Calculated properties

Calculations on W4Se5Te3 (P1) with rVV10 yield an a-axis lattice constant of 3.442 Å, a b of 5.940 Å and a cell length c of 14.11 Å. Calculations on In3GaN4 (Cm) with DFT (PBEsol) yield a closest atom–atom distance of 1.969 Å. Calculations on Mg2TiSnO6 (R3) with MACE-MPA-0 (machine-learned potential) yield an E<sub>form</sub> of -2.65 eV atom⁻¹. With DFT (PBE), we obtain for Au2P3TeI2 (Pm) an average distance from Te to its 3 nearest neighbors of 2.651 Å and an average distance from P to its 3 nearest neighbors of 2.379 Å. Calculations on InGa3As3Sb (Cm) with HSE06 hybrid DFT yield a calculated bandgap energy of 0.68 eV. Calculations on a 2D sheet of TiSSe (No. 156) (2 layers) with PBE+D3(BJ) yield a cleavage energy E<sub>cl</sub> of 0.55 J m-2. Calculations on Hg<sub>4</sub>ZnTe<sub>5</sub> (No. 119) with Stillinger-Weber (force field) yield a mean atomic volume of 32.5 Å³/atom. Calculations on PdSeS (No. 198) with DFT (PBE) yield an E<sub>form</sub> of -0.21 eV atom⁻¹. Calculations on Ag<sub>2</sub>ReTcO<sub>8</sub> (No. 82) with r2SCAN meta-GGA (remark: doubtful) yield a hole effective mass m<sub>h</sub>* harmonically averaged over directions of 2.225 m_0. With PET-OMat-S (machine-learned potential), we obtain for a (001)-oriented surface of SnSi<sub>2</sub>O<sub>6</sub> (No. 15) (5.1 Å film) a surface formation energy of 1.47 J m-2. With DFT (PBE), we obtain for a (10-10)-oriented surface of lithium hexafluorostannate (No. 162) (8.7 Å film) a calculated min. direct gap of 5.287 eV. With DFT-LDA, we obtain for a (001)-oriented surface of δ-titanium(III) nitride (6.4 Å film) an electronic density of states near the Fermi level (within about 0.2 eV) of 0.379 states/eV per atom. Calculations on a (100)-oriented surface of WTiO<sub>4</sub> (No. 44) (6.0 Å film) with DFT (PBE) yield an electronic density of states near the Fermi level (within about 0.2 eV) of 0.378 states/eV per atom, a spin polarization near the Fermi level of 9.39 % and a maximum local spin moment of 0.736 μB. With DFT (PBE), we obtain for the (11-20) surface of IrCuAl3 (P3m1) (6.3 Å film) a surface formation energy of 1.47 J m-2. Experiment gives Mg0.5Zn0.5O (alloy) a band gap of 4.5 eV (film). Calculations on MgZnO<sub>2</sub> (No. 156) with AM05 yield a calculated maximum gap around the Fermi energy of 1.915 eV and a calculated energy separation between the highest filled and lowest empty states of 1.915 eV. With PBE+D3(BJ), we obtain for Li<sub>2</sub>AuCd (No. 225) an electronic density of states near the Fermi level (within about 0.4 eV) of 0.274 states/eV per atom.